First-principles data

TaTe2Br2 [C2/m] by PBEsol => frequency of the lowest Γ-point optical mode (negative values denote imaginary frequencies) 67.91 cm-1
cubic Cr₃Co [Pm3̄n] by r2SCAN => unit-cell parameter a 4.473 Å
tetragonal uranium diarsenide(100) surface [P4/nmm], d_slab = 5.9 Å by LDA (remark: doubtful: it includes the strain energy of another functional's geometry) => surface energy per unit area 1.6 J m-2
inverse trirutile WV₂O₆(100) surface, d_slab = 4.6 Å by r2SCAN => electron affinity χ 5.0 eV
tetragonal Co₅Pd₃ [I4/mmm] by r2SCAN => density of states N(E) averaged over approximately E_F ± 0.4 eV 0.858 states/eV per atom, spin polarization around the Fermi energy -70.83 %, stiffness matrix element C11 366.4 GPa, stiffness matrix element C12 63.98 GPa, stiffness matrix element C13 147.4 GPa, stiffness matrix element C33 275.3 GPa
Ca5AuZn4 [P4/mmm] by PBEsol => ΔH_f -0.3 eV/atom
BaMnS2O8 [R-3], Cl substituting for O (3-fold site), 1 in 32 by r2SCAN (remark: doubtful: a label or description may not fit the structure that was computed) => mean nearest-neighbor distance d_NN of the dopant site 2.385 Å
orthorhombic BrI [Cmcm] by rev-vdW-DF2 (remark: doubtful: it relaxed to a cell whose proportions differ from the given one's by over 8%) => bulk modulus B 12 GPa
trigonal Hf₃PtAl₃Ge₂ [P31m], neutral platinum on the hafnium site, 27-atom supercell, elemental reference states by HSE06 (remark: doubtful: it includes the strain energy of another functional's geometry) => ΔE_f 0.5 eV
tetragonal Zr₂NbPd(110) surface [P4/mmm], d_slab = 9.5 Å by optB88-vdW => work function φ 4.3 eV
Li2Cu2TeO6 [C2/m] by RS-DDH => calculated largest E_g near the Fermi energy 3.533 eV, calculated energy gap between occupied and unoccupied states 3.533 eV, largest single-site spin moment (m_max) 0.712 μ_B
orthorhombic Mg₂CdSe₂Te(100) surface [Cmc2₁], d_slab = 13.0 Å by PBEsol+D3 => VBM depth below vacuum 5.8 eV
CoAuSn₄, (101̄0)-oriented film, approx. thickness: 8 Å, orientation: {211} (parent cubic basis), substitution: In for outermost Sn by BEEF-vdW (remark: doubtful: a label or description may not fit the structure that was computed) => density of states N(E) averaged over approximately E_F ± 0.2 eV 0.611 states/eV per atom
hexagonal Nb₂V₃Fe [P6₃/mmc] by HSE06 (remark: doubtful: it includes the strain energy of another functional's geometry) => ΔH_f 0.1 eV/atom
titanium dibromide, vanadium at the titanium position in a sheet, V doping level: 25% by r2SCAN (remark: doubtful: the cells may be in different spin or electronic states, so their differences needn't come from the stated change) => calculated largest E_g near the Fermi energy 0.559 eV, calculated energy gap between occupied and unoccupied states 0.559 eV
tetragonal CoIn₂(101) surface [I4/mcm], d_slab = 6.3 Å by r2SCAN => density of states N(E) averaged over approximately E_F ± 0.2 eV 0.391 states/eV per atom, spin polarization around the Fermi energy 7.31 %